DFT results

formula; symmetry; system; theory; remark; result
C3Cr2NTi2; R-3m, no. 166; V_Ti^0 center, 32-atom cell; HSE06; -; "density of states within about 0.4 eV of the Fermi level 0.200 states/eV per atom; spin polarisation near the Fermi level 43.64 %; net spin moment of the cell 13.78 μB; largest spin moment on one atom 2.176 μB"
MoS3Se5W2Zr; Pm, no. 6; -; r²SCAN+D3(BJ); -; "density of states within about 0.4 eV of the Fermi level 0.266 states/eV per atom; energy of mixing from ZrW2MoS8 and ZrW2MoSe8 in the Pmm2 structure 12.58 meV/atom"
Mn2B; Fddd; -; HSE06; -; density of states within about 0.4 eV of the Fermi level 0.563 states/eV per atom
Al2C2CrNb3; P3m1, no. 156; Al_Nb^0 center (site 3 of 3), 32-atom cell, from the pure elements; PET-MAD-S 1.6 (machine-learned potential); -; defect formation energy 1.55 eV
CdTe3Zn2; Cc, no. 9; -; M08-HX; -; "computed widest gap near the Fermi level 4.604 eV; computed gap between filled and empty levels 4.604 eV"
Hf2MoPtSi2; Pmc21; Ge substituting for Si (site 1 of 2), 1 in 8; r²SCAN+SOC; -; density of states within about 0.4 eV of the Fermi level 0.562 states/eV per atom
tetragonal magnesium orthotitanate; -; -; r²SCAN+SOC; -; "computed widest gap near the Fermi level 4.065 eV; computed gap between filled and empty levels 4.065 eV"
Al4As5In3Sb2; Cm, no. 8; Sb_As^0 center (site 4 of 5), 42-atom cell, from the pure elements; HSE06; doubtful: it includes the strain energy of another functional's geometry; defect formation energy 0.56 eV